First-principles data

Task: estimate the DD-r²SCANH result for O₂Si [P-3m1].
Answer: calculated band gap 10.82 eV
Experiment gives O2Si (phase not stated) a band gap of 9.0 eV (indirect).

Task: estimate the RS-DDH result for O₄SbSc [Cmmm].
Answer: calculated band gap 3.87 eV

Q: What does LDA (VWN)+SOC give for CrMgTi₂ [P4/mmm]?
A: The calculated band gap is 0.00 eV.

Q: What does r²SCAN+SOC give for AlGa₂PTe₃ [Cm]?
A: The calculated band gap is 0.34 eV.

Q: What does PBEsol give for AlBN2 [P-4m2] (at 4 GPa)?
A: The calculated band gap is 2.44 eV.

Q: What does rev-vdW-DF2 give for Au₄In₅Mg₃ [P-43m]?
A: The calculated band gap is 0.00 eV.

Q: What does HSE06 give for Cl₆KMgP [P312] ((10-10) in-plane biaxial strain of +1.2%)?
A: The calculated band gap is 4.09 eV.

Task: estimate the HSE06 result for MnZn2CoSe4 [P-42m] (+0.75% uniaxial strain along [001]).
Answer: calculated band gap 1.90 eV

Q: What does HSE06 give for SnPbGe3Si3 [Pm] (+1% biaxial strain in the (001) plane)?
A: The calculated band gap is 0.00 eV.

Q: What does r²SCAN give for AgCMnSc₂ [P4/mmm] (+1.5% [001] uniaxial strain, lateral dimensions fixed)?
A: The calculated band gap is 0.00 eV.

Q: What does N12-SX give for Lu₃O₄ScTe₃ [Amm2]?
A: The calculated band gap is 0.00 eV.

Task: estimate the HSE06 result for L10 FePt [P4/mmm] (on the lattice of RuPt).
Answer: calculated band gap 0.00 eV

Task: estimate the HSE12 result for Ni6SnSb [P-6m2].
Answer: calculated band gap 0.00 eV

Q: What does HSE06 give for CsGaS₂-mC16?
A: The calculated band gap is 4.33 eV.

Task: estimate the rMS-RPBEl result for Au4SnSb [P4mm].
Answer: calculated band gap 0.00 eV

Q: What does PBEsol+SOC give for Ca₂Cl₂MnO₂ [I4/mmm]?
A: The calculated band gap is 0.00 eV.

Q: What does HSE06 give for Ag₂Au₃ [C2/m] (under 8 GPa pressure)?
A: The calculated band gap is 0.00 eV.

Q: What does HSE06 give for Hg₂MgTe₃ [Cmc2₁]?
A: The calculated band gap is 1.07 eV.

Q: What does HSE06 give for Cd2Zn2Se3Te [Cm]?
A: The calculated band gap is 1.70 eV.

Q: What does HSEsol+SOC give for MgCuLa [P-62m]?
A: The calculated band gap is 0.00 eV.

Task: estimate the HSE06 result for Al₂MgO₄ spinel [Fd-3m] ((110) in-plane biaxial strain of -2%).
Answer: calculated band gap 7.34 eV

Task: estimate the HSE06 result for AgMg₄Ti [P4/mmm].
Answer: calculated band gap 0.00 eV

Task: estimate the DD-r²SCANH+SOC result for ordered RbLiTe₀.₅Se₀.₅ [Imma].
Answer: calculated band gap 3.88 eV

Task: estimate the HSE06 result for NbZr2CN2 [I4mm] (on the lattice of HfZr2CN2).
Answer: calculated band gap 0.00 eV

Task: estimate the revTPSS result for Pd₂SbSr [R-3m].
Answer: calculated band gap 0.00 eV

Q: What does LDA+SOC give for Br₆Fr₂KY [Fm-3m]?
A: The calculated band gap is 3.93 eV.

Q: What does HSE06 give for HfTiHg [P4/nmm]?
A: The calculated band gap is 0.00 eV.

Q: What does HSE12 give for Ag₂S₂Sr [P-3m1]?
A: The calculated band gap is 2.17 eV.

Q: What does HSE12s give for ordered Mg₀.₇₅Zn₀.₂₅Pt [I4/mmm]?
A: The calculated band gap is 0.00 eV.

Task: estimate the TM result for CuGaBr4 [C2].
Answer: calculated band gap 1.86 eV

Q: What does HSE06+D3(BJ) give for Se₂Te [C2/m]?
A: The calculated band gap is 0.55 eV.

Task: estimate the B3LYP+SOC result for HgMg3Se3Te [P3m1].
Answer: calculated band gap 1.20 eV